First-principles data

| Formula | System | Method | Remark | Δγ<sub>GB</sub> (specific resistance change from the clean GB) [fΩ m²] | RA [fΩ m²] | Mean reflection coefficient for electrons [%] | G/A (Landauer) [×10¹⁵ S/m²] |
|---|---|---|---|---|---|---|---|
| Co at the Σ5 (001) twist grain boundary in fcc Ir | substituting for Ir, 2.71 solute atoms per nm² | r2SCAN + Landauer transport | this method missed its lab check on pure metals' clean boundaries; the functionals differ widely on the added resistance; what a magnetic solute adds depends strongly on the functional; the functionals differ on the solute's moment; may not be converged | 0.104 | 0.708 | 58.9 | 0.8324 |
| Si at the Σ5 (210)[001] symmetric tilt grain boundary in fcc Al | substituting for Al, 2.8 solute atoms per nm² | PBEsol + Landauer transport | the same calculation in r2SCAN missed its lab check on pure metals' clean boundaries; may not be converged | -0.008 | 0.378 | 36.1 | 0.9537 |
| B at the Σ3 symmetric tilt GB (coherent twin, plane (112), axis [1-10]) in bcc W | interstitial, 2.71 solute atoms per nm² | r2SCAN + Landauer transport | this method missed its lab check on pure metals' clean boundaries; may not be converged | 0.239 | 1.23 | 50.8 | 0.4116 |